Relaxed structures from a DFT study of an adlayer of SiF on Ir(100)

They can include metastable forms and reference structures, such as a clean host or a free molecule. Learned potentials proposed many of the starting structures, and made any amorphous part.

A slab (FIr80Si), relaxed in rev-vdW-DF2 with the first 48 atoms held:
82
Lattice="10.9144 0 0 0 10.9144 0 0 0 25" pbc="T T F"
Ir 0 0 6
Ir 2.729 0 6
Ir 5.457 0 6
Ir 8.186 0 6
Ir 0 2.729 6
Ir 2.729 2.729 6
Ir 5.457 2.729 6
Ir 8.186 2.729 6
Ir 0 5.457 6
Ir 2.729 5.457 6
Ir 5.457 5.457 6
Ir 8.186 5.457 6
Ir 0 8.186 6
Ir 2.729 8.186 6
Ir 5.457 8.186 6
Ir 8.186 8.186 6
Ir 1.364 1.364 7.929
Ir 4.093 1.364 7.929
Ir 6.822 1.364 7.929
Ir 9.55 1.364 7.929
Ir 1.364 4.093 7.929
Ir 4.093 4.093 7.929
Ir 6.822 4.093 7.929
Ir 9.55 4.093 7.929
Ir 1.364 6.822 7.929
Ir 4.093 6.822 7.929
Ir 6.822 6.822 7.929
Ir 9.55 6.822 7.929
Ir 1.364 9.55 7.929
Ir 4.093 9.55 7.929
Ir 6.822 9.55 7.929
Ir 9.55 9.55 7.929
Ir 0 0 9.859
Ir 2.729 0 9.859
Ir 5.457 0 9.859
Ir 8.186 0 9.859
Ir 0 2.729 9.859
Ir 2.729 2.729 9.859
Ir 5.457 2.729 9.859
Ir 8.186 2.729 9.859
Ir 0 5.457 9.859
Ir 2.729 5.457 9.859
Ir 5.457 5.457 9.859
Ir 8.186 5.457 9.859
Ir 0 8.186 9.859
Ir 2.729 8.186 9.859
Ir 5.457 8.186 9.859
Ir 8.186 8.186 9.859
Ir 1.367 1.364 11.821
Ir 4.093 1.365 11.821
Ir 6.819 1.364 11.821
Ir 9.55 1.364 11.814
Ir 1.356 4.085 11.809
Ir 4.093 4.094 11.825
Ir 6.83 4.085 11.809
Ir 9.55 4.096 11.821
Ir 1.366 6.822 11.825
Ir 4.093 6.822 11.816
Ir 6.821 6.821 11.826
Ir 9.551 6.822 11.821
Ir 4.093 9.55 11.827
Ir 9.55 9.548 11.821
Ir 1.357 9.559 11.809
Ir 6.829 9.558 11.81
Ir 2.724 0.006 13.641
Ir 5.461 0.006 13.641
Ir 8.187 0.001 13.639
Ir 10.913 0.001 13.639
Ir 2.724 2.723 13.641
Ir 5.461 2.723 13.64
Ir 8.187 2.727 13.639
Ir 10.913 2.727 13.639
Ir 8.192 5.453 13.641
Ir 10.909 5.452 13.641
Ir 8.191 8.189 13.641
Ir 10.909 8.19 13.64
Ir 2.714 5.443 13.682
Ir 5.471 5.442 13.682
Ir 2.713 8.2 13.682
Ir 5.472 8.2 13.682
Si 4.093 6.822 15.13
F 4.094 6.823 16.729

A slab (F3Ir80Si3), relaxed in rev-vdW-DF2 with the first 48 atoms held:
86
Lattice="10.9144 0 0 0 10.9144 0 0 0 25" pbc="T T F"
Ir 0 0 6
Ir 2.729 0 6
Ir 5.457 0 6
Ir 8.186 0 6
Ir 0 2.729 6
Ir 2.729 2.729 6
Ir 5.457 2.729 6
Ir 8.186 2.729 6
Ir 0 5.457 6
Ir 2.729 5.457 6
Ir 5.457 5.457 6
Ir 8.186 5.457 6
Ir 0 8.186 6
Ir 2.729 8.186 6
Ir 5.457 8.186 6
Ir 8.186 8.186 6
Ir 1.364 1.364 7.929
Ir 4.093 1.364 7.929
Ir 6.822 1.364 7.929
Ir 9.55 1.364 7.929
Ir 1.364 4.093 7.929
Ir 4.093 4.093 7.929
Ir 6.822 4.093 7.929
Ir 9.55 4.093 7.929
Ir 1.364 6.822 7.929
Ir 4.093 6.822 7.929
Ir 6.822 6.822 7.929
Ir 9.55 6.822 7.929
Ir 1.364 9.55 7.929
Ir 4.093 9.55 7.929
Ir 6.822 9.55 7.929
Ir 9.55 9.55 7.929
Ir 0 0 9.859
Ir 2.729 0 9.859
Ir 5.457 0 9.859
Ir 8.186 0 9.859
Ir 0 2.729 9.859
Ir 2.729 2.729 9.859
Ir 5.457 2.729 9.859
Ir 8.186 2.729 9.859
Ir 0 5.457 9.859
Ir 2.729 5.457 9.859
Ir 5.457 5.457 9.859
Ir 8.186 5.457 9.859
Ir 0 8.186 9.859
Ir 2.729 8.186 9.859
Ir 5.457 8.186 9.859
Ir 8.186 8.186 9.859
Ir 1.363 1.363 11.825
Ir 4.084 1.373 11.805
Ir 6.824 1.361 11.831
Ir 9.556 1.371 11.805
Ir 1.381 4.093 11.796
Ir 4.096 4.093 11.822
Ir 6.808 4.093 11.801
Ir 9.551 4.093 11.824
Ir 1.363 6.823 11.825
Ir 4.084 6.813 11.805
Ir 6.824 6.824 11.831
Ir 9.556 6.815 11.805
Ir 1.379 9.55 11.802
Ir 4.093 9.55 11.821
Ir 6.811 9.55 11.797
Ir 9.543 9.55 11.836
Ir 2.729 0 13.639
Ir 2.736 2.732 13.638
Ir 5.45 2.735 13.64
Ir 2.736 5.454 13.638
Ir 5.45 5.45 13.64
Ir 2.729 8.186 13.639
Ir 5.431 0.011 13.677
Ir 8.18 0.009 13.749
Ir 0.02 2.74 13.677
Ir 8.175 2.745 13.676
Ir 0.02 5.446 13.677
Ir 8.176 5.44 13.676
Ir 0.021 8.191 13.677
Ir 5.431 8.174 13.677
Ir 8.18 8.177 13.75
Ir 0.021 10.909 13.678
Si 9.571 1.385 15.145
Si 9.571 6.801 15.145
Si 6.781 9.55 15.158
F 9.579 1.396 16.741
F 9.579 6.79 16.741
F 6.763 9.55 16.754

A slab (F3Ir80Si3), relaxed in rev-vdW-DF2 with the first 48 atoms held:
86
Lattice="10.9144 0 0 0 10.9144 0 0 0 25" pbc="T T F"
Ir 0 0 6
Ir 2.729 0 6
Ir 5.457 0 6
Ir 8.186 0 6
Ir 0 2.729 6
Ir 2.729 2.729 6
Ir 5.457 2.729 6
Ir 8.186 2.729 6
Ir 0 5.457 6
Ir 2.729 5.457 6
Ir 5.457 5.457 6
Ir 8.186 5.457 6
Ir 0 8.186 6
Ir 2.729 8.186 6
Ir 5.457 8.186 6
Ir 8.186 8.186 6
Ir 1.364 1.364 7.929
Ir 4.093 1.364 7.929
Ir 6.822 1.364 7.929
Ir 9.55 1.364 7.929
Ir 1.364 4.093 7.929
Ir 4.093 4.093 7.929
Ir 6.822 4.093 7.929
Ir 9.55 4.093 7.929
Ir 1.364 6.822 7.929
Ir 4.093 6.822 7.929
Ir 6.822 6.822 7.929
Ir 9.55 6.822 7.929
Ir 1.364 9.55 7.929
Ir 4.093 9.55 7.929
Ir 6.822 9.55 7.929
Ir 9.55 9.55 7.929
Ir 0 0 9.859
Ir 2.729 0 9.859
Ir 5.457 0 9.859
Ir 8.186 0 9.859
Ir 0 2.729 9.859
Ir 2.729 2.729 9.859
Ir 5.457 2.729 9.859
Ir 8.186 2.729 9.859
Ir 0 5.457 9.859
Ir 2.729 5.457 9.859
Ir 5.457 5.457 9.859
Ir 8.186 5.457 9.859
Ir 0 8.186 9.859
Ir 2.729 8.186 9.859
Ir 5.457 8.186 9.859
Ir 8.186 8.186 9.859
Ir 1.347 1.364 11.802
Ir 4.093 1.364 11.825
Ir 6.838 1.364 11.802
Ir 9.55 1.364 11.82
Ir 1.374 4.084 11.816
Ir 4.093 4.095 11.816
Ir 6.812 4.084 11.816
Ir 9.55 4.094 11.823
Ir 1.349 6.822 11.805
Ir 4.093 6.822 11.829
Ir 6.837 6.822 11.805
Ir 9.55 6.822 11.817
Ir 4.093 9.548 11.816
Ir 9.55 9.549 11.823
Ir 1.374 9.559 11.816
Ir 6.812 9.559 11.816
Ir 8.189 0.01 13.641
Ir 10.911 0.01 13.641
Ir 8.19 2.719 13.641
Ir 10.911 2.719 13.641
Ir 2.712 0.009 13.68
Ir 5.474 0.009 13.68
Ir 2.712 2.72 13.68
Ir 5.474 2.72 13.68
Ir 0.01 5.446 13.681
Ir 8.176 5.447 13.681
Ir 2.717 5.462 13.679
Ir 5.469 5.462 13.679
Ir 0.01 8.197 13.681
Ir 2.716 8.181 13.68
Ir 5.469 8.181 13.68
Ir 8.176 8.197 13.68
Si 4.093 4.088 15.135
Si 9.55 6.822 15.138
Si 4.093 9.555 15.135
F 4.093 4.092 16.731
F 9.55 6.821 16.734
F 4.093 9.55 16.731

A slab (F3Ir80Si3), relaxed in rev-vdW-DF2 with the first 48 atoms held:
86
Lattice="10.9144 0 0 0 10.9144 0 0 0 25" pbc="T T F"
Ir 0 0 6
Ir 2.729 0 6
Ir 5.457 0 6
Ir 8.186 0 6
Ir 0 2.729 6
Ir 2.729 2.729 6
Ir 5.457 2.729 6
Ir 8.186 2.729 6
Ir 0 5.457 6
Ir 2.729 5.457 6
Ir 5.457 5.457 6
Ir 8.186 5.457 6
Ir 0 8.186 6
Ir 2.729 8.186 6
Ir 5.457 8.186 6
Ir 8.186 8.186 6
Ir 1.364 1.364 7.929
Ir 4.093 1.364 7.929
Ir 6.822 1.364 7.929
Ir 9.55 1.364 7.929
Ir 1.364 4.093 7.929
Ir 4.093 4.093 7.929
Ir 6.822 4.093 7.929
Ir 9.55 4.093 7.929
Ir 1.364 6.822 7.929
Ir 4.093 6.822 7.929
Ir 6.822 6.822 7.929
Ir 9.55 6.822 7.929
Ir 1.364 9.55 7.929
Ir 4.093 9.55 7.929
Ir 6.822 9.55 7.929
Ir 9.55 9.55 7.929
Ir 0 0 9.859
Ir 2.729 0 9.859
Ir 5.457 0 9.859
Ir 8.186 0 9.859
Ir 0 2.729 9.859
Ir 2.729 2.729 9.859
Ir 5.457 2.729 9.859
Ir 8.186 2.729 9.859
Ir 0 5.457 9.859
Ir 2.729 5.457 9.859
Ir 5.457 5.457 9.859
Ir 8.186 5.457 9.859
Ir 0 8.186 9.859
Ir 2.729 8.186 9.859
Ir 5.457 8.186 9.859
Ir 8.186 8.186 9.859
Ir 1.364 1.364 11.794
Ir 4.094 1.363 11.824
Ir 6.821 1.364 11.797
Ir 9.549 1.365 11.824
Ir 1.363 4.094 11.824
Ir 4.086 4.086 11.803
Ir 6.819 4.096 11.83
Ir 9.558 4.085 11.809
Ir 1.364 6.822 11.798
Ir 4.096 6.819 11.83
Ir 6.822 6.822 11.796
Ir 9.547 6.825 11.83
Ir 1.366 9.55 11.824
Ir 6.825 9.547 11.83
Ir 4.085 9.558 11.809
Ir 9.557 9.557 11.803
Ir 5.454 -0.001 13.64
Ir 8.19 2.729 13.639
Ir 10.909 2.734 13.639
Ir 0 5.454 13.64
Ir 2.729 8.189 13.639
Ir 2.734 10.91 13.639
Ir 0.019 0.019 13.678
Ir 8.177 0.023 13.677
Ir 2.71 2.71 13.678
Ir 5.465 2.706 13.676
Ir 8.202 5.441 13.676
Ir 2.706 5.465 13.677
Ir 0.023 8.178 13.677
Ir 5.441 8.202 13.676
Ir 5.454 5.453 13.752
Ir 8.19 8.189 13.753
Si 4.069 4.069 15.146
Si 9.573 9.574 15.146
Si 6.821 6.822 15.16
F 4.062 4.063 16.742
F 9.579 9.58 16.743
F 6.822 6.823 16.756

A slab (F3Ir80Si3), relaxed in rev-vdW-DF2 with the first 48 atoms held:
86
Lattice="10.9144 0 0 0 10.9144 0 0 0 25" pbc="T T F"
Ir 0 0 6
Ir 2.729 0 6
Ir 5.457 0 6
Ir 8.186 0 6
Ir 0 2.729 6
Ir 2.729 2.729 6
Ir 5.457 2.729 6
Ir 8.186 2.729 6
Ir 0 5.457 6
Ir 2.729 5.457 6
Ir 5.457 5.457 6
Ir 8.186 5.457 6
Ir 0 8.186 6
Ir 2.729 8.186 6
Ir 5.457 8.186 6
Ir 8.186 8.186 6
Ir 1.364 1.364 7.929
Ir 4.093 1.364 7.929
Ir 6.822 1.364 7.929
Ir 9.55 1.364 7.929
Ir 1.364 4.093 7.929
Ir 4.093 4.093 7.929
Ir 6.822 4.093 7.929
Ir 9.55 4.093 7.929
Ir 1.364 6.822 7.929
Ir 4.093 6.822 7.929
Ir 6.822 6.822 7.929
Ir 9.55 6.822 7.929
Ir 1.364 9.55 7.929
Ir 4.093 9.55 7.929
Ir 6.822 9.55 7.929
Ir 9.55 9.55 7.929
Ir 0 0 9.859
Ir 2.729 0 9.859
Ir 5.457 0 9.859
Ir 8.186 0 9.859
Ir 0 2.729 9.859
Ir 2.729 2.729 9.859
Ir 5.457 2.729 9.859
Ir 8.186 2.729 9.859
Ir 0 5.457 9.859
Ir 2.729 5.457 9.859
Ir 5.457 5.457 9.859
Ir 8.186 5.457 9.859
Ir 0 8.186 9.859
Ir 2.729 8.186 9.859
Ir 5.457 8.186 9.859
Ir 8.186 8.186 9.859
Ir 1.358 1.356 11.806
Ir 4.081 1.377 11.82
Ir 6.831 1.356 11.815
Ir 9.559 1.374 11.812
Ir 1.368 4.09 11.828
Ir 4.101 4.099 11.807
Ir 6.821 4.092 11.824
Ir 9.54 4.102 11.81
Ir 1.356 6.833 11.809
Ir 4.083 6.812 11.812
Ir 6.831 6.831 11.81
Ir 9.561 6.81 11.811
Ir 4.101 9.541 11.815
Ir 9.54 9.54 11.81
Ir 1.365 9.551 11.824
Ir 6.819 9.553 11.817
Ir 8.19 2.735 13.639
Ir 8.195 5.455 13.639
Ir 10.91 5.463 13.64
Ir 0.001 8.175 13.639
Ir 2.723 8.181 13.639
Ir 5.448 0.01 13.68
Ir 8.197 0.011 13.679
Ir 5.477 2.725 13.678
Ir 10.893 2.736 13.677
Ir 2.72 5.48 13.677
Ir 5.471 5.471 13.678
Ir 5.446 8.177 13.679
Ir 8.199 8.171 13.68
Ir 2.732 10.896 13.676
Ir 10.902 10.9 13.678
Ir 2.729 2.727 13.755
Si 1.342 1.347 15.148
Si 4.111 4.114 15.147
Si 6.824 9.547 15.135
F 1.333 1.334 16.745
F 4.125 4.125 16.743
F 6.822 9.551 16.732

A slab (F6Ir80Si6), relaxed in rev-vdW-DF2 with the first 48 atoms held:
92
Lattice="10.9144 0 0 0 10.9144 0 0 0 25" pbc="T T F"
Ir 0 0 6
Ir 2.729 0 6
Ir 5.457 0 6
Ir 8.186 0 6
Ir 0 2.729 6
Ir 2.729 2.729 6
Ir 5.457 2.729 6
Ir 8.186 2.729 6
Ir 0 5.457 6
Ir 2.729 5.457 6
Ir 5.457 5.457 6
Ir 8.186 5.457 6
Ir 0 8.186 6
Ir 2.729 8.186 6
Ir 5.457 8.186 6
Ir 8.186 8.186 6
Ir 1.364 1.364 7.929
Ir 4.093 1.364 7.929
Ir 6.822 1.364 7.929
Ir 9.55 1.364 7.929
Ir 1.364 4.093 7.929
Ir 4.093 4.093 7.929
Ir 6.822 4.093 7.929
Ir 9.55 4.093 7.929
Ir 1.364 6.822 7.929
Ir 4.093 6.822 7.929
Ir 6.822 6.822 7.929
Ir 9.55 6.822 7.929
Ir 1.364 9.55 7.929
Ir 4.093 9.55 7.929
Ir 6.822 9.55 7.929
Ir 9.55 9.55 7.929
Ir 0 0 9.859
Ir 2.729 0 9.859
Ir 5.457 0 9.859
Ir 8.186 0 9.859
Ir 0 2.729 9.859
Ir 2.729 2.729 9.859
Ir 5.457 2.729 9.859
Ir 8.186 2.729 9.859
Ir 0 5.457 9.859
Ir 2.729 5.457 9.859
Ir 5.457 5.457 9.859
Ir 8.186 5.457 9.859
Ir 0 8.186 9.859
Ir 2.729 8.186 9.859
Ir 5.457 8.186 9.859
Ir 8.186 8.186 9.859
Ir 1.365 1.36 11.825
Ir 4.087 1.371 11.786
Ir 6.819 1.367 11.835
Ir 9.555 1.369 11.787
Ir 1.371 4.1 11.787
Ir 4.092 4.093 11.822
Ir 6.815 4.099 11.786
Ir 9.546 4.094 11.825
Ir 1.365 6.821 11.822
Ir 4.086 6.815 11.787
Ir 6.826 6.821 11.825
Ir 9.556 6.815 11.786
Ir 1.371 9.544 11.786
Ir 6.816 9.545 11.787
Ir 9.553 9.547 11.835
Ir 4.092 9.554 11.825
Ir 2.729 5.457 13.635
Ir 0.004 0.004 13.73
Ir 2.729 0 13.733
Ir 8.186 0 13.728
Ir 0.014 2.743 13.666
Ir 2.71 2.75 13.667
Ir 5.444 2.742 13.734
Ir 8.19 2.732 13.73
Ir 0.021 5.439 13.667
Ir 5.436 5.476 13.667
Ir 8.186 5.457 13.733
Ir 0.013 8.172 13.734
Ir 2.747 8.165 13.667
Ir 5.443 8.171 13.666
Ir 8.182 8.182 13.73
Ir 5.454 10.91 13.73
Si 4.074 1.383 15.163
Si 9.566 1.381 15.161
Si 6.803 4.112 15.164
Si 9.568 6.803 15.164
Si 1.383 9.532 15.164
Si 6.805 9.534 15.161
F 4.067 1.39 16.759
F 9.575 1.39 16.756
F 6.796 4.12 16.759
F 9.575 6.795 16.759
F 1.391 9.525 16.759
F 6.796 9.525 16.756

A slab (F6Ir80Si6), relaxed in rev-vdW-DF2 with the first 48 atoms held:
92
Lattice="10.9144 0 0 0 10.9144 0 0 0 25" pbc="T T F"
Ir 0 0 6
Ir 2.729 0 6
Ir 5.457 0 6
Ir 8.186 0 6
Ir 0 2.729 6
Ir 2.729 2.729 6
Ir 5.457 2.729 6
Ir 8.186 2.729 6
Ir 0 5.457 6
Ir 2.729 5.457 6
Ir 5.457 5.457 6
Ir 8.186 5.457 6
Ir 0 8.186 6
Ir 2.729 8.186 6
Ir 5.457 8.186 6
Ir 8.186 8.186 6
Ir 1.364 1.364 7.929
Ir 4.093 1.364 7.929
Ir 6.822 1.364 7.929
Ir 9.55 1.364 7.929
Ir 1.364 4.093 7.929
Ir 4.093 4.093 7.929
Ir 6.822 4.093 7.929
Ir 9.55 4.093 7.929
Ir 1.364 6.822 7.929
Ir 4.093 6.822 7.929
Ir 6.822 6.822 7.929
Ir 9.55 6.822 7.929
Ir 1.364 9.55 7.929
Ir 4.093 9.55 7.929
Ir 6.822 9.55 7.929
Ir 9.55 9.55 7.929
Ir 0 0 9.859
Ir 2.729 0 9.859
Ir 5.457 0 9.859
Ir 8.186 0 9.859
Ir 0 2.729 9.859
Ir 2.729 2.729 9.859
Ir 5.457 2.729 9.859
Ir 8.186 2.729 9.859
Ir 0 5.457 9.859
Ir 2.729 5.457 9.859
Ir 5.457 5.457 9.859
Ir 8.186 5.457 9.859
Ir 0 8.186 9.859
Ir 2.729 8.186 9.859
Ir 5.457 8.186 9.859
Ir 8.186 8.186 9.859
Ir 1.353 1.364 11.793
Ir 4.093 1.364 11.836
Ir 6.833 1.364 11.793
Ir 9.55 1.365 11.819
Ir 1.366 4.093 11.829
Ir 4.093 4.093 11.781
Ir 6.82 4.093 11.829
Ir 9.55 4.093 11.78
Ir 1.353 6.822 11.794
Ir 4.093 6.821 11.836
Ir 6.833 6.821 11.794
Ir 9.55 6.822 11.819
Ir 1.366 9.55 11.828
Ir 4.093 9.55 11.781
Ir 6.82 9.55 11.828
Ir 9.55 9.55 11.781
Ir 2.718 0 13.732
Ir 5.467 0 13.732
Ir 2.719 2.728 13.732
Ir 5.467 2.728 13.732
Ir 8.204 2.738 13.668
Ir 10.897 2.738 13.668
Ir 8.204 5.448 13.668
Ir 10.896 5.448 13.668
Ir 2.719 5.457 13.732
Ir 5.467 5.457 13.732
Ir 2.719 8.185 13.731
Ir 5.467 8.185 13.732
Ir 8.204 8.195 13.668
Ir 10.897 8.195 13.668
Ir 8.204 10.905 13.668
Ir 10.897 10.905 13.668
Si 1.327 1.365 15.153
Si 6.859 1.365 15.153
Si 4.092 4.093 15.173
Si 1.325 6.821 15.153
Si 6.86 6.821 15.153
Si 4.093 9.55 15.172
F 1.311 1.365 16.748
F 6.875 1.365 16.748
F 1.311 6.821 16.748
F 6.875 6.822 16.748
F 4.093 4.094 16.767
F 4.093 9.551 16.767

A slab (F6Ir80Si6), relaxed in rev-vdW-DF2 with the first 48 atoms held:
92
Lattice="10.9144 0 0 0 10.9144 0 0 0 25" pbc="T T F"
Ir 0 0 6
Ir 2.729 0 6
Ir 5.457 0 6
Ir 8.186 0 6
Ir 0 2.729 6
Ir 2.729 2.729 6
Ir 5.457 2.729 6
Ir 8.186 2.729 6
Ir 0 5.457 6
Ir 2.729 5.457 6
Ir 5.457 5.457 6
Ir 8.186 5.457 6
Ir 0 8.186 6
Ir 2.729 8.186 6
Ir 5.457 8.186 6
Ir 8.186 8.186 6
Ir 1.364 1.364 7.929
Ir 4.093 1.364 7.929
Ir 6.822 1.364 7.929
Ir 9.55 1.364 7.929
Ir 1.364 4.093 7.929
Ir 4.093 4.093 7.929
Ir 6.822 4.093 7.929
Ir 9.55 4.093 7.929
Ir 1.364 6.822 7.929
Ir 4.093 6.822 7.929
Ir 6.822 6.822 7.929
Ir 9.55 6.822 7.929
Ir 1.364 9.55 7.929
Ir 4.093 9.55 7.929
Ir 6.822 9.55 7.929
Ir 9.55 9.55 7.929
Ir 0 0 9.859
Ir 2.729 0 9.859
Ir 5.457 0 9.859
Ir 8.186 0 9.859
Ir 0 2.729 9.859
Ir 2.729 2.729 9.859
Ir 5.457 2.729 9.859
Ir 8.186 2.729 9.859
Ir 0 5.457 9.859
Ir 2.729 5.457 9.859
Ir 5.457 5.457 9.859
Ir 8.186 5.457 9.859
Ir 0 8.186 9.859
Ir 2.729 8.186 9.859
Ir 5.457 8.186 9.859
Ir 8.186 8.186 9.859
Ir 1.364 1.364 11.791
Ir 4.093 1.359 11.828
Ir 6.822 1.364 11.791
Ir 9.55 1.369 11.828
Ir 1.359 4.093 11.828
Ir 4.093 4.093 11.784
Ir 6.826 4.093 11.828
Ir 9.55 4.093 11.781
Ir 1.364 6.822 11.791
Ir 4.093 6.826 11.828
Ir 6.822 6.822 11.791
Ir 9.55 6.817 11.828
Ir 1.369 9.55 11.828
Ir 4.093 9.55 11.781
Ir 6.817 9.55 11.828
Ir 9.55 9.55 11.783
Ir 2.723 0.006 13.735
Ir 5.463 0.006 13.735
Ir 0.006 2.723 13.735
Ir 2.742 2.742 13.668
Ir 5.444 2.742 13.668
Ir 8.18 2.723 13.735
Ir 2.742 5.443 13.668
Ir 5.444 5.444 13.668
Ir 0.006 5.463 13.735
Ir 8.18 5.463 13.735
Ir 2.723 8.18 13.735
Ir 5.463 8.18 13.735
Ir 8.2 8.2 13.668
Ir 10.901 8.2 13.668
Ir 8.2 10.901 13.668
Ir 10.901 10.901 13.668
Si 1.364 1.363 15.157
Si 6.822 1.364 15.157
Si 9.55 4.093 15.175
Si 1.363 6.822 15.157
Si 6.822 6.822 15.157
Si 4.093 9.55 15.175
F 1.364 1.364 16.752
F 6.823 1.364 16.752
F 9.549 4.093 16.769
F 1.364 6.822 16.752
F 6.823 6.822 16.752
F 4.092 9.55 16.769

A slab (F6Ir80Si6), relaxed in rev-vdW-DF2 with the first 48 atoms held:
92
Lattice="10.9144 0 0 0 10.9144 0 0 0 25" pbc="T T F"
Ir 0 0 6
Ir 2.729 0 6
Ir 5.457 0 6
Ir 8.186 0 6
Ir 0 2.729 6
Ir 2.729 2.729 6
Ir 5.457 2.729 6
Ir 8.186 2.729 6
Ir 0 5.457 6
Ir 2.729 5.457 6
Ir 5.457 5.457 6
Ir 8.186 5.457 6
Ir 0 8.186 6
Ir 2.729 8.186 6
Ir 5.457 8.186 6
Ir 8.186 8.186 6
Ir 1.364 1.364 7.929
Ir 4.093 1.364 7.929
Ir 6.822 1.364 7.929
Ir 9.55 1.364 7.929
Ir 1.364 4.093 7.929
Ir 4.093 4.093 7.929
Ir 6.822 4.093 7.929
Ir 9.55 4.093 7.929
Ir 1.364 6.822 7.929
Ir 4.093 6.822 7.929
Ir 6.822 6.822 7.929
Ir 9.55 6.822 7.929
Ir 1.364 9.55 7.929
Ir 4.093 9.55 7.929
Ir 6.822 9.55 7.929
Ir 9.55 9.55 7.929
Ir 0 0 9.859
Ir 2.729 0 9.859
Ir 5.457 0 9.859
Ir 8.186 0 9.859
Ir 0 2.729 9.859
Ir 2.729 2.729 9.859
Ir 5.457 2.729 9.859
Ir 8.186 2.729 9.859
Ir 0 5.457 9.859
Ir 2.729 5.457 9.859
Ir 5.457 5.457 9.859
Ir 8.186 5.457 9.859
Ir 0 8.186 9.859
Ir 2.729 8.186 9.859
Ir 5.457 8.186 9.859
Ir 8.186 8.186 9.859
Ir 1.354 1.378 11.807
Ir 4.093 1.354 11.795
Ir 6.826 1.367 11.824
Ir 9.558 1.362 11.783
Ir 1.379 4.093 11.793
Ir 4.097 4.093 11.821
Ir 6.807 4.093 11.799
Ir 9.552 4.093 11.835
Ir 1.354 6.808 11.807
Ir 4.093 6.832 11.795
Ir 6.826 6.819 11.823
Ir 9.558 6.824 11.783
Ir 1.376 9.55 11.796
Ir 4.092 9.55 11.821
Ir 6.805 9.55 11.806
Ir 9.546 9.55 11.823
Ir 2.703 0.018 13.664
Ir 8.197 0.01 13.726
Ir 0.018 2.72 13.735
Ir 2.745 2.719 13.665
Ir 5.443 2.721 13.674
Ir 8.181 2.726 13.732
Ir 0.018 5.465 13.735
Ir 2.745 5.467 13.665
Ir 5.444 5.465 13.674
Ir 8.181 5.459 13.732
Ir 0.014 8.198 13.663
Ir 2.703 8.168 13.664
Ir 8.197 8.176 13.726
Ir 0.014 10.902 13.662
Ir 5.441 0.017 13.76
Ir 5.441 8.169 13.76
Si 9.574 1.357 15.165
Si 1.405 4.093 15.154
Si 6.795 4.093 15.154
Si 9.574 6.829 15.165
Si 6.91 9.55 15.169
Si 3.947 9.55 15.157
F 1.421 4.093 16.749
F 6.781 4.093 16.749
F 9.583 1.339 16.759
F 9.582 6.847 16.759
F 3.925 9.55 16.751
F 6.92 9.549 16.763

A slab (F9Ir80Si9), relaxed in rev-vdW-DF2 with the first 48 atoms held:
98
Lattice="10.9144 0 0 0 10.9144 0 0 0 25" pbc="T T F"
Ir 0 0 6
Ir 2.729 0 6
Ir 5.457 0 6
Ir 8.186 0 6
Ir 0 2.729 6
Ir 2.729 2.729 6
Ir 5.457 2.729 6
Ir 8.186 2.729 6
Ir 0 5.457 6
Ir 2.729 5.457 6
Ir 5.457 5.457 6
Ir 8.186 5.457 6
Ir 0 8.186 6
Ir 2.729 8.186 6
Ir 5.457 8.186 6
Ir 8.186 8.186 6
Ir 1.364 1.364 7.929
Ir 4.093 1.364 7.929
Ir 6.822 1.364 7.929
Ir 9.55 1.364 7.929
Ir 1.364 4.093 7.929
Ir 4.093 4.093 7.929
Ir 6.822 4.093 7.929
Ir 9.55 4.093 7.929
Ir 1.364 6.822 7.929
Ir 4.093 6.822 7.929
Ir 6.822 6.822 7.929
Ir 9.55 6.822 7.929
Ir 1.364 9.55 7.929
Ir 4.093 9.55 7.929
Ir 6.822 9.55 7.929
Ir 9.55 9.55 7.929
Ir 0 0 9.859
Ir 2.729 0 9.859
Ir 5.457 0 9.859
Ir 8.186 0 9.859
Ir 0 2.729 9.859
Ir 2.729 2.729 9.859
Ir 5.457 2.729 9.859
Ir 8.186 2.729 9.859
Ir 0 5.457 9.859
Ir 2.729 5.457 9.859
Ir 5.457 5.457 9.859
Ir 8.186 5.457 9.859
Ir 0 8.186 9.859
Ir 2.729 8.186 9.859
Ir 5.457 8.186 9.859
Ir 8.186 8.186 9.859
Ir 1.372 1.364 11.784
Ir 4.093 1.364 11.831
Ir 6.813 1.364 11.784
Ir 9.55 1.364 11.815
Ir 1.367 4.09 11.813
Ir 4.093 4.085 11.784
Ir 6.819 4.09 11.813
Ir 9.55 4.094 11.759
Ir 1.363 6.822 11.759
Ir 4.093 6.822 11.815
Ir 6.823 6.822 11.759
Ir 9.55 6.822 11.815
Ir 9.55 9.549 11.759
Ir 1.367 9.553 11.813
Ir 4.093 9.558 11.784
Ir 6.819 9.553 11.813
Ir 8.197 2.742 13.7
Ir 10.903 2.742 13.7
Ir 2.715 5.469 13.7
Ir 5.471 5.469 13.7
Ir 8.187 5.459 13.704
Ir 10.913 5.459 13.704
Ir 2.715 8.174 13.7
Ir 5.471 8.174 13.7
Ir 8.187 8.184 13.704
Ir 10.913 8.184 13.704
Ir 8.197 10.901 13.7
Ir 10.903 10.901 13.7
Ir 2.702 2.756 13.861
Ir 5.484 2.756 13.861
Ir 2.702 10.888 13.86
Ir 5.484 10.888 13.861
Si 1.186 1.364 15.198
Si 4.093 1.364 15.2
Si 7 1.364 15.198
Si 9.55 4.112 15.156
Si 4.093 4.272 15.198
Si 1.345 6.822 15.156
Si 6.841 6.822 15.156
Si 4.093 9.372 15.198
Si 9.55 9.531 15.156
F 1.126 1.364 16.791
F 4.093 1.364 16.794
F 7.06 1.364 16.791
F 9.55 4.101 16.75
F 4.093 4.331 16.791
F 1.356 6.821 16.75
F 6.83 6.822 16.75
F 4.093 9.312 16.791
F 9.55 9.542 16.75
